Computed values

| Formula | Symmetry | Case | Method | Relative weight of the Wigner coherence term in κ_lat at 300 K (BTE with an ML interatomic potential) [%] | Relative contribution of four-phonon processes to the scattering of heat-carrying modes at 300 K, from the Boltzmann transport equation with a machine-learned potential [%] | Phonon mean free path at 50% cumulative lattice thermal conductivity at 300 K (BTE, machine-learning potential) [nm] | aa component of the lattice thermal conductivity tensor at 300 K (phonon Boltzmann equation, ML interatomic potential) [W m⁻¹ K⁻¹] | κL along b at 300 K (BTE, MLIP) [W m⁻¹ K⁻¹] | Lattice thermal conductivity along [001] at 300 K obtained by solving the BTE with MLIP force constants [W m⁻¹ K⁻¹] |
|---|---|---|---|---|---|---|---|---|---|
| Cs2GeS3 | #12 | temperature: 300 | Boltzmann equation in PET-MAD, on a structure that the potential relaxed and DFT didn't | 23.00 | 19.0 | 7.5 | 0.45 | 0.62 | 0.38 |